First-principles data

F at the Σ9 symmetric tilt GB in fcc Rh with boundary plane (221) and tilt axis [1-10], dopant on Rh site, 1.15 dopant atoms/nm² | LAK + Landauer transport (remark: the same calculation in r2SCAN missed its lab check on pure metals' clean boundaries; may not be converged) | specific resistance added to the clean boundary's 0.028 fΩ m² | specific resistance 0.424 fΩ m² | mean electron reflection probability 49.1 % | Landauer conductance per area 1.157 ×10¹⁵ S/m²
Cl at the asymmetric 70° grain boundary (10 -6 -4 1)/(8 -6 -2 -9) in hcp Ru, lowest arrangement found, 3.97 solute atoms per nm² | r2SCAN + Landauer transport (remark: this method missed its lab check on pure metals' clean boundaries; the solute changed the boundary's structure) | specific resistance added to the clean boundary's 0.244 fΩ m² | specific resistance 1.00 fΩ m² | mean electron reflection probability (incident from the (10 -6 -4 1) grain) 58.8 % | mean electron reflection probability (incident from the (8 -6 -2 -9) grain) 63.8 % | Landauer conductance per area 0.6108 ×10¹⁵ S/m²
Ni substituting for Cu at the (101)[010] symmetric tilt grain boundary in θ-CuAl2, 4.34 solute atoms per nm² | r2SCAN + Landauer transport (remark: this method missed its lab check on pure metals' clean boundaries; a lower structure of the clean boundary exists; may not be converged) | specific resistance added to the clean boundary's 0.087 fΩ m² | specific resistance 0.755 fΩ m² | mean electron reflection probability 42.5 % | Landauer conductance per area 0.5621 ×10¹⁵ S/m²
N-doped asymmetric Σ75 (3 -4 0)/(2 -11 10) grain boundary (52.2°) in CsCl-type RuAl, lowest-energy structure located, 3.0 solutes per nm² | LAK + Landauer transport (remark: the same calculation in r2SCAN missed its lab check on pure metals' clean boundaries; the solute changed the boundary's structure; a lower structure may exist) | specific resistance added to the clean boundary's 0.388 fΩ m² | specific resistance 1.80 fΩ m² | mean electron reflection probability (incident from the (3 -4 0) grain) 70.9 % | mean electron reflection probability (incident from the (2 -11 10) grain) 71.0 % | Landauer conductance per area 0.3939 ×10¹⁵ S/m²
Ti substituting for Ni at the (110) twin boundary in MnP-type NiSi, 2.94 solute atoms per nm² | LAK + Landauer transport (remark: the same calculation in r2SCAN missed its lab check on pure metals' clean boundaries; may not be converged) | specific resistance added to the clean boundary's 1 fΩ m² | specific resistance 2.18 fΩ m² | mean electron reflection probability 56.7 % | Landauer conductance per area 0.2595 ×10¹⁵ S/m²
S-doped Σ7 (321)[-111] symmetric tilt grain boundary of fcc Cu, dopant on Cu site, 1.05 dopant atoms/nm² | r2SCAN + Landauer transport (remark: this method missed its lab check on pure metals' clean boundaries; may not be converged) | specific resistance added to the clean boundary's 0.124 fΩ m² | specific resistance 0.280 fΩ m² | mean electron reflection probability 24.3 % | Landauer conductance per area 0.8672 ×10¹⁵ S/m²
Si substituting for Co at the asymmetric 61.9° grain boundary (1 -5 5)/(-7 -1 1) (Σ17) in fluorite CoSi2, antisite coverage 3.96 atoms/nm², most stable arrangement identified | LAK + Landauer transport (remark: the same calculation in r2SCAN missed its lab check on pure metals' clean boundaries; includes any change in the boundary's own structure; may not be converged) | specific resistance added to the clean boundary's -0.75 fΩ m²
Sc at the Σ3 (111)[1-10] symmetric tilt grain boundary in bcc Mo, substituting for Mo, 2.91 solute atoms per nm² | LAK + Landauer transport (remark: the same calculation in r2SCAN missed its lab check on pure metals' clean boundaries; may not be converged) | specific resistance added to the clean boundary's 0.088 fΩ m² | specific resistance 0.895 fΩ m² | mean electron reflection probability 51.0 % | Landauer conductance per area 0.5698 ×10¹⁵ S/m²